First-principles data

r²SCAN run on Mg3Pd2Ga7 (space group R-3m) finished: absorption cross section per unit volume of a small sphere in water from 400 to 700 nm = 11 μm²/μm³, absorption cross section per unit volume of a small sphere in water from 700 to 1350 nm = 2.4 μm²/μm³